## gas-phase electron-impact dissociative ionization e + MoF5(NH2) → MoF5⁺ + NH2 + 2e
r2SCAN-D4//ωB97X-D3(BJ) results
remark: not checked against measurements
thermochemical reaction threshold ΔE(0 K): 12.10 eV

## the gas-phase dissociative ionization e⁻ + Si(OMe)3(OCH2CF3) → Si(OMe)2(OCH2CF3) + OCH3⁺ (rearranged) + 2 e⁻
B2GP-PLYP-D3(BJ)//ωB97X-D3(BJ) results
remark: not checked against measurements
thermochemical reaction threshold ΔE(0 K): 12.51 eV

## gas-phase dissociative ionization e⁻ + Si(NMe2)3(NEtMe) → Si(NMe2)3⁺ + NEtMe + 2 e⁻
r2SCAN-D4//ωB97X-D3(BJ) results
remark: not checked against measurements
thermochemical reaction threshold ΔE(0 K): 8.81 eV

## dissociative attachment of a free electron to NiO(OH) (gas phase, products Ni(OH)⁻ and O)
CCSD(T)//ωB97X-D3(BJ) results
remark: not checked against measurements; a ground state's spin is unsure
thermochemical reaction threshold ΔE(0 K): 2.84 eV

## gas-phase ion-pair formation e⁻ + BH2(NMe2) → BH(NMe2)⁺ + H⁻ + e⁻
ωB97M-V//ωB97X-D3(BJ) results
remark: not checked against measurements
thermochemical reaction threshold ΔE(0 K): 10.06 eV

## HfHCl2⁺ + Cl + 2e⁻ channel in electron ionization of gaseous HfHCl3
ωB97M-V//ωB97X-D3(BJ) results
remark: not checked against measurements
thermochemical reaction threshold ΔE(0 K): 12.98 eV

## gas-phase ion-pair dissociation e⁻ + SeH(CF3) → Se(CF3)⁺ + H⁻ + e⁻
r2SCAN-D4//ωB97X-D3(BJ) results
remark: not checked against measurements
thermochemical reaction threshold ΔE(0 K): 12.46 eV

## gas-phase dissociative electron attachment e⁻ + SiMe3(SH) → SiMe3⁻ + SH
B2GP-PLYP-D3(BJ)//ωB97X-D3(BJ) results
remark: not checked against measurements
thermochemical reaction threshold ΔE(0 K): 3.21 eV

## gas-phase ion-pair dissociation e⁻ + PtCl3 → PtCl2⁺ + Cl⁻ + e⁻
r2SCAN-D4//ωB97X-D3(BJ) results
remark: not checked against measurements
thermochemical reaction threshold ΔE(0 K): 8.87 eV

## gas-phase dissociative ionization e⁻ + Se(vinyl)Cl → SeCl + C2H3⁺ + 2 e⁻
PBE0-D3(BJ)//ωB97X-D3(BJ) results
remark: not checked against measurements
thermochemical reaction threshold ΔE(0 K): 11.72 eV

## gas-phase ion-pair formation e⁻ + ZrF4(OMe2) → ZrF3(OMe2)⁺ + F⁻ + e⁻
PBE0-D3(BJ)//ωB97X-D3(BJ) results
remark: not checked against measurements
thermochemical reaction threshold ΔE(0 K): 9.12 eV

## gas-phase dissociative ionization e⁻ + MoCp(OMe) → Mo(OMe) + Cp⁺ + 2 e⁻
PBE0-D3(BJ)//ωB97X-D3(BJ) results
remark: not checked against measurements
thermochemical reaction threshold ΔE(0 K): 12.31 eV

## gas-phase ion-pair dissociation e⁻ + GeHCl2 → GeHCl⁺ + Cl⁻ + e⁻
PBE0-D3(BJ)//ωB97X-D3(BJ) results
remark: not checked against measurements
thermochemical reaction threshold ΔE(0 K): 8.45 eV

## gas-phase ion-pair dissociation e⁻ + SbOCl2 → SbCl2⁺ + O⁻ + e⁻
PBE0-D3(BJ)//ωB97X-D3(BJ) results
remark: not checked against measurements
thermochemical reaction threshold ΔE(0 K): 9.89 eV

## dissociative attachment of a free electron to SiF2(NH2)2 (gas phase, products SiF(NH2)2⁻ and F)
r2SCAN-D4//ωB97X-D3(BJ) results
remark: not checked against measurements
thermochemical reaction threshold ΔE(0 K): 5.99 eV

## HfCl3 + rearranged NSi2H6⁺ + 2e⁻ channel in the electron ionization of gas-phase HfCl3(NSi2H6)
PBE0-D3(BJ)//ωB97X-D3(BJ) results
remark: not checked against measurements
thermochemical reaction threshold ΔE(0 K): 10.77 eV